Computed values

H at the Σ9 (221)[1-10] symmetric tilt grain boundary in bcc Mo, substituting for Mo 2.3 Å from the boundary plane, one solute atom per 0.89 nm² / r2SCAN (remark: this method missed its lab check; the solute relaxes over 1 Å off that site) / solute binding energy relative to an interstitial site in bulk Mo, negative if bound: -0.13 eV
N at the coincidence interface of Mo(001) with TiN(001), one solute atom per 0.79 nm², matched at 8:9 surface cells, rotated by 45°, TiN strained by -0.7% and -0.7% / r2SCAN (remark: not checked against measurements; an idealized interface, with no sites tried inside the TiN) / segregation energy at the most stable site, relative to an interstitial site in bulk Mo (negative = favorable segregation): -1.90 eV
B segregant at the Ta-terminated Mo(110)/WC-type TaN(0001) coincidence interface, 1 solute per 1.05 nm², 15:14 surface unit cell match, twist angle 0.4°, TaN strain 1.4% and -0.7% / r2SCAN (remark: not checked against measurements; an idealized interface, with no sites tried inside the TaN) / segregation energy at the most stable site, relative to an interstitial site in bulk Mo (negative = favorable segregation): -2.00 eV